[r2SCAN+rVV10] hydroxylated (101) face of α-cristobalite SiO2 with 4.9 OH nm⁻² present as single silanols, band of the symmetric C-H stretch of CH3 bonded to O (2 modes per cell) at the reacting site after the step O-Hf(OMe)3* → O-HfH(OMe)2* + H2C=O (earlier: Hf(OMe)4 monomer binds at O-H and loses OMe as MeOH), 1.6 nm² cell (remark: such values missed their lab check in r2SCAN+rVV10; the product may have lower forms): intensity-weighted average harmonic wavenumber = 2994 cm^-1, anharmonic vibrational frequency in the Morse approximation = 2862 cm^-1, harmonic vibrational frequency upon H-to-D isotopic substitution = 2143 cm^-1
[HSE] HfO2 (Pca21), F on O's site next to N on O's site, charge -1, spin 1/2, on the O site with 3 Hf at a mean 2.10 Å and the O site with 4 Hf at a mean 2.18 Å, about C1 symmetry, nucleus: Hf with 7 O at 2.06 to 2.20 Å, 3.3 Å from the atom with the most spin (remark: hardly checked against measurements for such a metal; this charge is never the stable one; the electron may be partly the host's own; the orbital term is left out, and may be large; the isotropic part lacks core polarization): principal component of A(¹⁷⁷Hf) with the smallest absolute value = -5.82 MHz, principal component of A(¹⁷⁷Hf) with the second-largest magnitude = -12.0 MHz, ¹⁷⁷Hf A-tensor eigenvalue of largest magnitude = -12.8 MHz